Relaxed structures from a DFT study of Al substituting for Si at the coincidence interface of Si-terminated NiSi2(111) with N-terminated TiN(111)

They can include metastable forms and reference structures, such as a clean host or a free molecule. Learned potentials proposed many of the starting structures, and made any amorphous part.

A slab (AlN48Ni36Si71Ti36), relaxed in r2SCAN with the first 45 atoms held:
192
Lattice="9.52 3.2978 0 -7.616 6.5957 0 0 0 37.05" pbc="T T F"
Ti 0.306 1.656 12.431
Ti 2.287 3.661 12.417
Ti -0.454 4.377 12.404
Ti -3.348 4.911 12.533
Ti 3.202 8.759 12.548
Ti -2.504 2.222 12.554
Ti 5.094 3.204 12.62
Ti 4.212 5.913 12.556
Ti 1.45 6.527 12.563
Ti -1.447 7.036 12.591
Ti -4.405 7.54 12.559
Ti 0.417 9.352 12.62
N 1.895 2.041 13.598
N -0.888 2.814 13.59
N 1.159 4.834 13.589
N 6.697 3.858 13.659
N -1.688 5.34 13.724
N 0.177 7.631 13.656
N -2.803 8.081 13.655
N 0.099 0.089 13.759
N -3.789 3.319 13.809
N 3.753 4.257 13.755
N -4.71 5.871 13.808
N 3.059 7.093 13.819
Si -4.98 4.329 14.694
Si 1.004 1.163 14.906
Si -1.187 4.036 14.895
Si 2.369 4.491 14.895
Si 6.536 4.207 15.338
Si 0.58 7.601 15.334
Si -3.011 7.752 15.336
Ni -3.132 3.182 15.876
Ni -4.908 6.486 15.88
Ni 2.627 6.594 15.879
Ni 0.74 3.223 16.095
Ni 8.427 3.162 16.114
Ni 4.562 3.312 16.117
Ni -1.251 6.493 16.138
Si -1.142 2.089 16.631
Si 2.664 2.154 16.641
Si 0.696 5.419 16.644
Si -3.08 5.336 16.718
Si 4.481 5.473 16.72
Si -1.163 8.72 16.693
Si 2.723 8.744 16.725
Al 5.173 3.222 5.55
N 3.969 4.263 6.443
N -2.745 8.261 6.448
N 2.021 2.129 6.545
N -0.884 2.667 6.487
N 6.665 3.747 6.456
N 1.057 4.877 6.486
N -1.818 5.445 6.496
N -4.663 5.983 6.501
N 2.955 7.064 6.503
N 1.974 9.817 6.501
N 5.789 6.499 6.559
N 0.067 7.651 6.566
Ti 0.702 3.225 7.325
Ti -2.124 3.798 7.345
Ti 8.335 4.322 7.312
Ti 2.633 5.416 7.301
Ti -0.22 5.962 7.35
Ti -3.087 6.538 7.306
Ti -5.962 7.064 7.349
Ti -4.99 4.347 7.359
Ti 1.692 8.158 7.361
Ti 3.495 2.644 7.545
Ti 5.505 4.965 7.547
Ti -1.111 8.666 7.57
N 0.38 1.568 8.803
N 2.325 3.778 8.807
N -0.544 4.337 8.799
N -3.399 4.891 8.841
N -6.262 5.428 8.843
N 7.051 5.42 8.833
N 4.212 5.965 8.849
N 1.379 6.532 8.829
N -1.494 7.084 8.845
N -4.338 7.612 8.828
N 5.163 3.217 8.915
N 0.391 9.29 8.851
Ti 1.967 2.105 10.02
Ti -0.887 2.68 9.989
Ti 1.062 4.876 9.983
Ti -1.815 5.445 10.011
Ti -4.663 5.983 10.037
Ti 2.964 7.082 10.044
Ti 1.98 9.817 10.023
Ti -3.731 3.257 10.067
Ti 6.725 3.784 10.12
Ti 3.903 4.323 10.072
Ti 0.13 7.626 10.091
Ti -2.763 8.161 10.112
N 0.713 3.232 11.181
N -2.134 3.802 11.24
N 3.583 2.624 11.28
N -4.994 4.336 11.298
N 8.293 4.346 11.274
N 5.465 4.873 11.313
N 2.639 5.426 11.254
N -0.188 6.011 11.26
N -3.069 6.515 11.295
N -5.962 7.059 11.252
N 1.679 8.196 11.302
N -1.176 8.724 11.355
Si -3.104 3.207 18.186
Si -4.942 6.487 18.188
Si 2.651 6.556 18.19
Si 0.742 3.217 18.308
Si 8.412 3.225 18.323
Si 4.516 3.268 18.325
Si -1.186 6.471 18.339
Ni -1.2 2.135 19.036
Ni 2.652 2.071 19.037
Ni 0.773 5.442 19.041
Ni -1.165 8.724 19.023
Ni -3.089 5.376 19.086
Ni 4.525 5.461 19.09
Ni 2.686 8.719 19.097
Si 0.728 1.032 19.81
Si -1.152 4.322 19.803
Si 2.642 4.299 19.789
Si 6.436 4.331 19.806
Si -3.062 7.594 19.807
Si 0.751 7.628 19.803
Si -4.971 4.323 19.869
Si -1.172 2.129 21.375
Si 2.648 2.093 21.371
Si -3.08 5.404 21.396
Si 0.752 5.414 21.37
Si 4.554 5.439 21.396
Si -1.16 8.723 21.369
Si 2.653 8.716 21.404
Ni 0.721 1.028 22.147
Ni -1.154 4.329 22.131
Ni 2.657 4.286 22.108
Ni 6.457 4.329 22.135
Ni -3.053 7.607 22.132
Ni 0.73 7.614 22.127
Ni -4.97 4.33 22.204
Si -3.044 3.218 22.943
Si 0.732 3.218 22.928
Si 4.582 3.22 22.911
Si 8.345 3.221 22.936
Si -4.987 6.549 22.936
Si 2.635 6.497 22.88
Si -1.164 6.499 22.953
Si -4.978 4.348 24.508
Si 2.675 4.297 24.452
Si 6.54 4.365 24.549
Si -3.052 7.629 24.471
Si 0.724 7.581 24.468
Si 0.645 1.08 24.582
Si -1.163 4.264 24.551
Ni 2.635 6.483 25.148
Ni 8.339 3.128 25.213
Ni 4.612 3.22 25.189
Ni -3.103 3.26 25.22
Ni 0.78 3.278 25.198
Ni -4.97 6.587 25.222
Ni -1.18 6.512 25.259
Si 2.659 8.675 25.911
Si 2.664 2.194 25.984
Si -3.096 5.434 26.031
Si 0.753 5.419 26.033
Si 4.537 5.413 25.98
Si -1.165 8.713 26.08
Ni -1.11 2.064 26.527
Si -3.012 3.176 27.532
Si 0.684 3.182 27.581
Si 4.592 3.245 27.577
Si 8.417 3.196 27.563
Si 2.618 6.439 27.557
Si -5.006 6.584 27.587
Si -1.185 6.557 27.613
Ni 2.686 8.59 28.106
Ni 2.708 2.226 28.217
Ni 4.533 5.431 28.223
Ni -3.103 5.417 28.296
Ni 0.672 5.413 28.281
Ni -1.13 8.743 28.394
Ni 0.643 1.034 28.719
Si -1.283 2.079 28.971
Si -1.194 4.448 29.122
Si -3.068 7.642 29.103
Si 0.796 7.612 29.082
Si 4.521 7.607 29.188
Si 6.18 4.239 29.37
Si 2.359 1.054 30.188
Si 2.7 9.006 30.385
Si 4.568 5.582 30.556

A slab (AlN48Ni36Si71Ti36), relaxed in r2SCAN with the first 45 atoms held:
192
Lattice="9.52 3.2978 0 -7.616 6.5957 0 0 0 37.05" pbc="T T F"
Ti 0.306 1.656 12.431
Ti 2.287 3.661 12.417
Ti -0.454 4.377 12.404
Ti -3.348 4.911 12.533
Ti 3.202 8.759 12.548
Ti -2.504 2.222 12.554
Ti 5.094 3.204 12.62
Ti 4.212 5.913 12.556
Ti 1.45 6.527 12.563
Ti -1.447 7.036 12.591
Ti -4.405 7.54 12.559
Ti 0.417 9.352 12.62
N 1.895 2.041 13.598
N -0.888 2.814 13.59
N 1.159 4.834 13.589
N 6.697 3.858 13.659
N -1.688 5.34 13.724
N 0.177 7.631 13.656
N -2.803 8.081 13.655
N 0.099 0.089 13.759
N -3.789 3.319 13.809
N 3.753 4.257 13.755
N -4.71 5.871 13.808
N 3.059 7.093 13.819
Si -4.98 4.329 14.694
Si 1.004 1.163 14.906
Si -1.187 4.036 14.895
Si 2.369 4.491 14.895
Si 6.536 4.207 15.338
Si 0.58 7.601 15.334
Si -3.011 7.752 15.336
Ni -3.132 3.182 15.876
Ni -4.908 6.486 15.88
Ni 2.627 6.594 15.879
Ni 0.74 3.223 16.095
Ni 8.427 3.162 16.114
Ni 4.562 3.312 16.117
Ni -1.251 6.493 16.138
Si -1.142 2.089 16.631
Si 2.664 2.154 16.641
Si 0.696 5.419 16.644
Si -3.08 5.336 16.718
Si 4.481 5.473 16.72
Si -1.163 8.72 16.693
Si 2.723 8.744 16.725
Al 2.323 3.781 5.54
N 2.014 2.217 6.429
N 3.816 4.299 6.448
N 1.114 4.822 6.431
N -0.85 2.683 6.543
N 6.731 3.772 6.513
N -1.804 5.425 6.496
N -4.671 5.99 6.5
N -7.525 6.536 6.5
N 5.78 6.517 6.502
N 0.095 7.62 6.51
N 2.941 7.055 6.559
N -2.78 8.191 6.565
Ti -2.155 3.777 7.344
Ti 5.481 4.875 7.321
Ti -0.226 5.971 7.303
Ti -5.943 7.087 7.298
Ti -4.981 4.349 7.356
Ti 8.32 4.313 7.357
Ti -3.075 6.516 7.357
Ti 1.671 8.192 7.363
Ti -1.162 8.714 7.384
Ti 3.653 2.62 7.549
Ti 0.632 3.196 7.515
Ti 2.644 5.518 7.543
N 0.403 1.578 8.805
N -0.537 4.342 8.803
N -3.402 4.879 8.838
N -6.258 5.442 8.845
N 7.035 5.424 8.829
N 4.211 5.968 8.849
N 1.365 6.536 8.831
N -1.478 7.071 8.844
N -4.354 7.615 8.829
N 0.397 9.285 8.845
N 5.157 3.225 8.851
N 2.32 3.771 8.874
Ti 1.996 2.119 10.036
Ti -0.905 2.671 10.015
Ti 1.054 4.888 10.032
Ti -1.806 5.424 10.006
Ti -4.66 5.982 10.037
Ti -7.531 6.541 10.022
Ti 5.769 6.525 10.038
Ti 6.72 3.778 10.073
Ti 3.895 4.324 10.072
Ti 2.956 7.122 10.07
Ti 0.12 7.634 10.066
Ti -2.745 8.142 10.092
N 0.711 3.225 11.19
N -2.147 3.8 11.24
N 3.597 2.622 11.28
N -4.988 4.336 11.298
N 8.284 4.341 11.272
N 5.468 4.87 11.305
N 2.644 5.43 11.261
N -0.194 6.019 11.264
N -3.065 6.513 11.292
N -5.959 7.06 11.254
N 1.669 8.205 11.302
N -1.176 8.729 11.346
Si -3.106 3.209 18.186
Si -4.944 6.489 18.189
Si 2.649 6.558 18.19
Si 0.739 3.22 18.308
Si 8.409 3.227 18.323
Si 4.513 3.27 18.325
Si -1.188 6.473 18.34
Ni -1.203 2.137 19.036
Ni 2.648 2.073 19.037
Ni 0.77 5.444 19.041
Ni -1.168 8.726 19.024
Ni -3.092 5.378 19.087
Ni 4.522 5.463 19.091
Ni 2.683 8.721 19.097
Si 0.725 1.034 19.81
Si -1.155 4.324 19.803
Si 2.639 4.301 19.789
Si 6.433 4.334 19.806
Si -3.066 7.597 19.807
Si 0.748 7.63 19.803
Si -4.974 4.326 19.869
Si -1.177 2.132 21.375
Si 2.643 2.097 21.371
Si -3.085 5.408 21.396
Si 0.747 5.418 21.37
Si 4.548 5.443 21.396
Si -1.165 8.727 21.369
Si 2.647 8.72 21.404
Ni 0.715 1.031 22.147
Ni -1.159 4.333 22.132
Ni 2.652 4.29 22.108
Ni 6.452 4.333 22.135
Ni -3.059 7.611 22.132
Ni 0.724 7.618 22.127
Ni -4.975 4.334 22.204
Si -3.05 3.223 22.943
Si 0.726 3.222 22.928
Si 4.577 3.224 22.911
Si 8.339 3.225 22.936
Si 2.63 6.501 22.88
Si -4.993 6.554 22.936
Si -1.17 6.503 22.953
Si 2.668 4.302 24.453
Si -4.985 4.353 24.508
Si 6.533 4.371 24.549
Si -3.059 7.634 24.471
Si 0.717 7.586 24.468
Si 0.638 1.085 24.582
Si -1.17 4.269 24.551
Ni 2.628 6.488 25.149
Ni 8.332 3.133 25.212
Ni 4.604 3.226 25.189
Ni -3.111 3.266 25.22
Ni 0.773 3.283 25.198
Ni -4.978 6.593 25.222
Ni -1.188 6.517 25.258
Si 2.652 8.68 25.911
Si 2.657 2.199 25.984
Si -3.104 5.439 26.03
Si 0.745 5.424 26.033
Si 4.53 5.418 25.981
Si -1.173 8.718 26.079
Ni -1.118 2.07 26.526
Si -3.02 3.182 27.531
Si 0.676 3.188 27.581
Si 8.408 3.202 27.563
Si 4.584 3.251 27.577
Si 2.61 6.445 27.558
Si -5.014 6.59 27.587
Si -1.194 6.562 27.612
Ni 2.677 8.597 28.107
Ni 2.7 2.232 28.218
Ni 4.525 5.438 28.224
Ni -3.112 5.423 28.296
Ni 0.663 5.418 28.281
Ni -1.138 8.749 28.394
Ni 0.634 1.041 28.718
Si -1.292 2.085 28.971
Si -1.203 4.454 29.123
Si -3.076 7.648 29.103
Si 0.788 7.618 29.081
Si 4.513 7.613 29.188
Si 6.172 4.244 29.37
Si 2.349 1.056 30.185
Si 2.695 9.005 30.389
Si 4.559 5.586 30.556

A slab (AlN48Ni36Si71Ti36), relaxed in r2SCAN with the first 45 atoms held:
192
Lattice="9.52 3.2978 0 -7.616 6.5957 0 0 0 37.05" pbc="T T F"
Ti 0.306 1.656 12.431
Ti 2.287 3.661 12.417
Ti -0.454 4.377 12.404
Ti -3.348 4.911 12.533
Ti 3.202 8.759 12.548
Ti -2.504 2.222 12.554
Ti 5.094 3.204 12.62
Ti 4.212 5.913 12.556
Ti 1.45 6.527 12.563
Ti -1.447 7.036 12.591
Ti -4.405 7.54 12.559
Ti 0.417 9.352 12.62
N 1.895 2.041 13.598
N -0.888 2.814 13.59
N 1.159 4.834 13.589
N 6.697 3.858 13.659
N -1.688 5.34 13.724
N 0.177 7.631 13.656
N -2.803 8.081 13.655
N 0.099 0.089 13.759
N -3.789 3.319 13.809
N 3.753 4.257 13.755
N -4.71 5.871 13.808
N 3.059 7.093 13.819
Si -4.98 4.329 14.694
Si 1.004 1.163 14.906
Si -1.187 4.036 14.895
Si 2.369 4.491 14.895
Si 6.536 4.207 15.338
Si 0.58 7.601 15.334
Si -3.011 7.752 15.336
Ni -3.132 3.182 15.876
Ni -4.908 6.486 15.88
Ni 2.627 6.594 15.879
Ni 0.74 3.223 16.095
Ni 8.427 3.162 16.114
Ni 4.562 3.312 16.117
Ni -1.251 6.493 16.138
Si -1.142 2.089 16.631
Si 2.664 2.154 16.641
Si 0.696 5.419 16.644
Si -3.08 5.336 16.718
Si 4.481 5.473 16.72
Si -1.163 8.72 16.693
Si 2.723 8.744 16.725
Al -1.183 8.726 5.476
N 2.013 2.127 6.492
N -0.879 2.661 6.49
N 6.726 3.666 6.459
N 3.899 4.328 6.505
N 1.031 4.898 6.491
N -1.82 5.432 6.501
N -4.657 5.98 6.505
N -7.532 6.522 6.505
N 5.792 6.509 6.505
N 2.93 7.089 6.506
N 0.002 7.705 6.458
N -2.659 8.211 6.458
Ti -1.172 1.026 7.329
Ti 3.575 2.691 7.329
Ti 0.721 3.229 7.309
Ti -2.135 3.769 7.344
Ti -4.991 4.329 7.342
Ti 5.478 4.88 7.334
Ti 2.618 5.433 7.347
Ti -0.24 5.971 7.325
Ti -3.087 6.524 7.33
Ti -5.935 7.081 7.348
Ti 1.677 8.178 7.334
Ti -1.182 8.727 7.885
N 0.392 1.575 8.802
N 2.318 3.77 8.803
N -0.545 4.339 8.799
N -3.404 4.88 8.839
N -6.265 5.428 8.844
N 7.046 5.415 8.826
N 4.213 5.973 8.844
N 1.356 6.55 8.827
N -4.336 7.614 8.826
N 5.149 3.227 8.883
N -1.49 7.067 8.879
N 0.409 9.291 8.883
Ti 1.982 2.115 9.984
Ti -0.872 2.693 9.979
Ti -3.734 3.24 10.031
Ti 3.904 4.322 10.027
Ti 1.055 4.881 9.979
Ti -1.817 5.443 10.016
Ti -4.676 5.964 10.034
Ti 2.958 7.084 10.039
Ti 1.98 9.82 10.028
Ti 6.733 3.821 10.144
Ti 0.134 7.625 10.139
Ti -2.799 8.143 10.138
N 0.719 3.228 11.172
N -2.141 3.794 11.236
N 2.64 5.424 11.246
N -5.955 7.066 11.247
N 3.578 2.631 11.281
N -4.992 4.329 11.289
N 8.295 4.355 11.282
N 5.454 4.88 11.314
N -0.186 6.005 11.272
N -3.076 6.507 11.304
N 1.686 8.199 11.314
N -1.183 8.731 11.367
Si -3.11 3.21 18.186
Si -4.948 6.492 18.188
Si 2.644 6.56 18.19
Si 0.735 3.222 18.309
Si 8.405 3.23 18.323
Si 4.509 3.273 18.325
Si -1.193 6.476 18.34
Ni -1.208 2.14 19.037
Ni 2.644 2.076 19.038
Ni 0.765 5.448 19.042
Ni -1.173 8.729 19.023
Ni -3.097 5.381 19.086
Ni 4.517 5.466 19.09
Ni 2.679 8.725 19.097
Si 0.72 1.038 19.811
Si -1.159 4.327 19.803
Si 2.634 4.305 19.789
Si 6.428 4.337 19.807
Si -3.07 7.6 19.807
Si 0.743 7.635 19.803
Si -4.979 4.329 19.87
Si -1.185 2.137 21.376
Si 2.635 2.102 21.371
Si -3.092 5.413 21.396
Si 0.739 5.424 21.37
Si 4.541 5.449 21.396
Si -1.173 8.732 21.37
Si 2.64 8.726 21.404
Ni 0.707 1.037 22.148
Ni -1.167 4.339 22.132
Ni 2.644 4.296 22.108
Ni 6.443 4.338 22.136
Ni -3.067 7.617 22.132
Ni 0.716 7.624 22.128
Ni -4.984 4.34 22.204
Si -3.058 3.229 22.943
Si 0.718 3.229 22.929
Si 4.568 3.23 22.912
Si 8.331 3.232 22.937
Si 2.621 6.507 22.881
Si -5.001 6.56 22.937
Si -1.178 6.509 22.954
Si 2.658 4.31 24.453
Si -4.996 4.361 24.508
Si 6.522 4.378 24.549
Si -3.07 7.642 24.472
Si 0.706 7.594 24.469
Si 0.627 1.093 24.583
Si -1.18 4.277 24.552
Ni 2.617 6.496 25.149
Ni 8.321 3.141 25.214
Ni 4.593 3.233 25.191
Ni -3.122 3.273 25.22
Ni 0.762 3.291 25.198
Ni -4.989 6.601 25.223
Ni -1.198 6.525 25.259
Si 2.641 8.688 25.912
Si 2.645 2.208 25.986
Si -3.115 5.447 26.031
Si 0.734 5.433 26.034
Si 4.519 5.426 25.982
Si -1.184 8.726 26.08
Ni -1.13 2.078 26.529
Si -3.033 3.191 27.532
Si 0.663 3.197 27.582
Si 8.396 3.211 27.565
Si 4.571 3.261 27.578
Si 2.598 6.454 27.558
Si -5.027 6.599 27.588
Si -1.206 6.572 27.613
Ni 2.665 8.606 28.108
Ni 2.688 2.241 28.22
Ni 4.513 5.447 28.225
Ni -3.124 5.432 28.296
Ni 0.65 5.428 28.281
Ni -1.151 8.758 28.395
Ni 0.621 1.049 28.721
Si -1.305 2.094 28.972
Si -1.215 4.464 29.124
Si 0.775 7.627 29.081
Si -3.088 7.657 29.105
Si 4.5 7.624 29.188
Si 6.159 4.254 29.371
Si 2.338 1.067 30.189
Si 2.679 9.02 30.388
Si 4.549 5.598 30.557
